First-principles data

[r2SCAN+rVV10] LiNbO3(11−20) (lithium niobate type) with an Au(111) overlayer: interlayer distance at the interface = 2.31 Å
[r2SCAN+rVV10] MgO(110) (rock salt type) with a Cr(110) overlayer: interlayer distance at the interface = 1.99 Å
[r2SCAN+rVV10] NiSi(011) (MnP type) with a Ni(111) overlayer: interlayer distance at the interface = 1.63 Å
[r2SCAN+rVV10] Ti(0001) on MoN(10−10) (δ-MoN structure): interlayer distance at the interface = 1.00 Å
[r2SCAN+rVV10] C-terminated WC(0001) (tungsten carbide type) with an Ir(111) overlayer: interlayer distance at the interface = 1.45 Å
[r2SCAN+rVV10] Ta2O5(111) (B-type pentoxide type) with a Cu(111) overlayer: interlayer distance at the interface = 1.67 Å
[r2SCAN+rVV10] HfO2(001) (baddeleyite structure) with a TiAl(101) overlayer: interlayer distance at the interface = 1.41 Å
[r2SCAN+rVV10] TaN(110) (rock salt structure) with a Cu(001) overlayer: interlayer distance at the interface = 2.01 Å
[r2SCAN+rVV10] Sr-terminated SrSnO3(010) (orthorhombic perovskite type) with an Al(111) overlayer: interlayer distance at the interface = 2.36 Å
[r2SCAN+rVV10] CaF2(111) (fluorite type) with an Al(001) overlayer: interlayer distance at the interface = 2.10 Å
[r2SCAN+rVV10] Pt(111) on MgGa2O4(001) (spinel structure): interlayer distance at the interface = 2.29 Å
[r2SCAN+rVV10] Li3PO4(110) (lithiophosphate type) with a Sn(100) overlayer: interlayer distance at the interface = 2.85 Å
[r2SCAN+rVV10] V(110) on MoO2(010) (tugarinovite structure): interlayer distance at the interface = 1.09 Å
[r2SCAN+rVV10] LaGaO3(100) (orthorhombic perovskite type) with an Ir(111) overlayer: interlayer distance at the interface = 1.97 Å
[r2SCAN+rVV10] Li2O(110) (antifluorite type) with a Cd(0001) overlayer: interlayer distance at the interface = 2.62 Å
[r2SCAN+rVV10] Al2SiO5(001) (andalusite type) with an Ag(001) overlayer: interlayer distance at the interface = 2.05 Å
[r2SCAN+rVV10] Hf(0001) on LiNbO3(11−20) (lithium niobate structure) (remark: the interface didn't stay intact): interlayer distance at the interface = 1.15 Å
[r2SCAN+rVV10] Sn-terminated CaSnO3(010) (orthorhombic perovskite type) with an Ir(111) overlayer: interlayer distance at the interface = 2.02 Å
[r2SCAN+rVV10] LaAlO3(10−10) (rhombohedral perovskite type) with a Pt(001) overlayer: interlayer distance at the interface = 1.86 Å
[r2SCAN+rVV10] WO3(010) (monoclinic tungsten trioxide type) with a W(110) overlayer: interlayer distance at the interface = 1.09 Å
[r2SCAN+rVV10] CoSi2(111) (fluorite type) with a Cr(110) overlayer: interlayer distance at the interface = 1.97 Å
[r2SCAN+rVV10] Si2N2O(010) (sinoite type) with a Nb(110) overlayer: interlayer distance at the interface = 1.75 Å
[r2SCAN+rVV10] C(110) (diamond structure) with a Cu3Au(111) overlayer: interlayer distance at the interface = 1.90 Å
[r2SCAN+rVV10] NbN(110) (rock salt type) with an Au(001) overlayer: interlayer distance at the interface = 2.01 Å